DFT results

At the r²SCAN level, the (131) surface of LiNi4CoO6 (C2/m) (remark: on (131), next to Co and O) shows a barrier to splitting gaseous H2 in r2SCAN of 0.3 eV, a barrier to splitting adsorbed H2 in r2SCAN of 0.44 eV, a transition-state energy for splitting H2 in r2SCAN of 0.30 eV and an energy of H2's fragments side by side in r2SCAN of -0.33 eV.
At the the study of a molecule's splitting in DFT (r2SCAN, on a path from the gas that only a learned potential relaxed) level, the (211) facet of MoRe₂As₇ (I4/mmm) (remark: on (211)) shows a barrier to splitting gaseous H2 in r2SCAN of 0 eV.
According to r²SCAN, the (001) facet of Ni₅Zn₃GaAs (P4mm) (remark: on the ZnGa side of (001), next to Ga and Zn) has a barrier to splitting gaseous H2 in r2SCAN of 0.84 eV, an energy of H2's fragments side by side in r2SCAN of 0.29 eV and a transition-state energy for splitting H2 in r2SCAN of 0.84 eV.
At the r²SCAN level, the (102) facet of AcRhAsO (P4/nmm) (remark: on (102), next to Rh) shows a barrier to splitting gaseous H2 in r2SCAN of 0.16 eV, a barrier to splitting adsorbed H2 in r2SCAN of 0.26 eV, a transition-state energy for splitting H2 in r2SCAN of 0.16 eV and an energy of H2's fragments side by side in r2SCAN of 0.13 eV.
According to r²SCAN, the (01-12) surface of Al2V4O9 (P-3c1) (remark: on (01−12), next to O and V) has a barrier to splitting gaseous H2 in r2SCAN of 0.37 eV, a barrier to splitting adsorbed H2 in r2SCAN of 0.67 eV, a transition-state energy for splitting H2 in r2SCAN of 0.37 eV and an energy of H2's fragments side by side in r2SCAN of 0.14 eV.
According to r²SCAN, the (010) facet of KLiTa₄Te₃ (Cmcm) (remark: on the K side of (010), nearest to Li and Te) has a barrier to splitting gaseous H2 in r2SCAN of 1.89 eV, an energy of H2's fragments side by side in r2SCAN of 1.85 eV and a transition-state energy for splitting H2 in r2SCAN of 1.89 eV.
At the r²SCAN level, the (101) facet of Mg₃Rh₂Cu₂CdSb₄ (Pm) (remark: on the Sb side of (101), nearest to Rh) shows a barrier to splitting gaseous H2 in r2SCAN of 0.26 eV.
At the r²SCAN level, the (001) facet of AlZr₃Ge₂Te₃ (Pmm2) (remark: on the first side of (001), nearest to Te and Zr) shows a barrier to splitting gaseous H2 in r2SCAN of 1.83 eV, an energy of H2's fragments side by side in r2SCAN of 1.40 eV and a transition-state energy for splitting H2 in r2SCAN of 1.83 eV.
At the r²SCAN level, the (10-14) facet of Th₂CN (R-3m) (remark: on (10−14), next to Th) shows a barrier to splitting gaseous H2 in r2SCAN of 0.03 eV, a barrier to splitting adsorbed H2 in r2SCAN of 0.19 eV and a transition-state energy for splitting H2 in r2SCAN of 0.03 eV.
According to r²SCAN, the (01-12) facet of Y₂O₃ (R-3c) (remark: on (01−12), nearest to O) has a barrier to splitting gaseous H2 in r2SCAN of 0.13 eV, a barrier to splitting adsorbed H2 in r2SCAN of 0.29 eV and a transition-state energy for splitting H2 in r2SCAN of 0.13 eV.
At the r²SCAN level, the (0001) facet of Rh₄Pd₂Pt (R-3m) (remark: on (0001), with the saddle 0.06 eV below the gas) shows a barrier to splitting gaseous H2 in r2SCAN of 0 eV.